DFT results

Co(CO)2(NO) adsorbed on Co(0001) | rev-vdW-DF2 (remark: some starts fell apart, so it may be short-lived) | shortest bond from adsorbate Co to surface Co: 2.38 Å | shortest C–Co bond length between adsorbate and surface: 1.84 Å | longest Co-C bond length in the adsorbate: 1.96 Å | d(C–O) in the adsorbate: 1.18 Å | d(Co–N) in the adsorbate: 1.64 Å | d(N–O) in the adsorbate: 1.16 Å
Al(dmap)(CH3) adsorbed on Al-terminated θ-CuAl2(001), dmap: 1-dimethylamino-2-propoxide | rev-vdW-DF2 (remark: this method missed its lab check) | ΔE$_{f}$ (vs. Al(s), CH$_{4}$(g), H$_{2}$O(g), NH$_{3}$(g), H$_{2}$(g)): 2.28 eV
unsupported ultrathin film of alpha-phase Ga$_{2}$O$_{3}$ (corundum, R-3c) consisting of 6 cation layers parallel to (0001), pristine surface, indexed using lattice parameters 5.0, 5.0 and 13.4 Å | r²SCAN+rVV10 (remark: not checked against measurements; the k-mesh can miss a band edge) | mean IE of the two faces: 7.10 eV | average electron affinity (EA) of the top and bottom surfaces: 3.59 eV | computed bandgap energy (counting any surface states): 3.51 eV
gas-phase dissociative ionization e⁻ + GeMe2(NH2) → GeMe2 + NH2⁺ + 2 e⁻ | PBE0-D3(BJ)//ωB97X-D3(BJ) (remark: not checked against measurements; a structure keeps a stray imaginary mode) | 0 K thermochemical limit for the reaction: 13.66 eV
amorphous In-Ga-Zn oxide (In:Ga:Zn = 1:1:2), O atom (neighbours Ga at 1.83 Å (which has 4 O), Zn at 1.92 Å (4 O), Zn at 1.95 Å (4 O)), defect-free, quenched sample 4, 1 eV broadening, energy scale calibrated to ZnO's measured peak | LAK with a full core hole on r²SCAN geometries (remark: such values missed their lab check; a learned potential made the glass) | oxygen K-edge photoabsorption onset (defined by σ reaching 0.25 Mb): 532.09 eV | O K-edge XAS centroid (528–548 eV): 538.38 eV | E$_{peak}$ of the O K-edge absorption (single peak): 535.0 eV
[SbF(OH)$_{5}$]- in aqueous media, singlet state, octahedral geometry | B3LYP-D4/C-PCM with no outer waters | length of the Sb–F bond: 1.995 Å | shortest Sb–OH bond length: 2.005 Å | largest Sb–O(hydroxido) bond distance: 2.012 Å
gas-phase dissociation SiH2(vinyl) → SiH(vinyl) + H | B2GP-PLYP-D3(BJ)//ωB97X-D3(BJ) (remark: not checked against measurements) | bond dissociation energy D_0: 2.80 eV
polar o-HfO$_{2}$ with 37.5% of the cations replaced by Ce, fully relaxed, one Hf$_{20}$Ce$_{12}$O$_{64}$ special quasirandom structure (SQS), single-domain, x_1 along the long axis and x_3 along P, with P referenced to fluorite | r²SCAN (remark: not checked against measurements; the polar phase is strongly distorted) | piezoelectric coefficient e$_{31}$: 0.26 C/m² | piezoelectric coefficient e$_{32}$: 0.06 C/m² | piezoelectric coefficient e$_{15}$: -0.09 C/m² | piezoelectric coefficient e$_{24}$: 0.64 C/m²
monoclinic ZrO2 (space group P21/c), Ge on Zr's site next to interstitial F, in its lowest form at each charge | HSE06 (remark: it may have changed its form; not checked against measurements) | Fermi level above E$_{V}$ at which the stable charge state changes between -1 and -3, at +1% strain under uniaxial stress along [100]: 3.802 eV
single gas-phase pair of neutral Ge and Sn atoms, lowest-energy electronic solution found, head-on encounter, energy as E$_{CM}$ | scalar-relativistic LDA (remark: not checked against measurements) | closest-approach distance at 1 eV: 1.823 Å | closest-approach distance at 3 eV: 1.741 Å | closest-approach distance at 10 eV: 1.578 Å | closest-approach distance at 30 eV: 1.366 Å | closest-approach distance at 100 eV: 1.111 Å | closest-approach distance at 300 eV: 0.887 Å
the C11b MoSi2(110) / Si-terminated fluorite NiSi2(111) junction, listed from the bottom up, matched at 3:4 surface cells, strained by up to 1.5%, close-packed rows parallel | RPBE (remark: the same calculation in r2SCAN missed its lab check; an idealized interface; a lower structure may exist) | work of adhesion of NiSi$_{2}$ on MoSi$_{2}$: 1.76 J m⁻²
a-In-Ga-O (cation ratio In:Ga = 1:5), Ga atom (neighbours O at 1.82, 1.86 and 1.95 Å; nearest metal Ga at 2.79 Å; 1.83 Å from the defect) with the most spin in its sphere at an O vacancy (charge +1; the missing O was bonded to 3 Ga; nearest metals Ga at 1.8 Å, Ga at 2.2 Å, Ga at 2.2 Å, Ga at 2.7 Å and Ga at 3.4 Å) | HSE06 on r²SCAN geometries (remark: a learned potential made the glass; this form is never the stable one in HSE06) | s-orbital spin population in the atom's PAW sphere: 0.165 electrons | atomic p spin population (PAW sphere): 0.120 electrons | d spin density integrated over the atom's PAW sphere: 0.004 electrons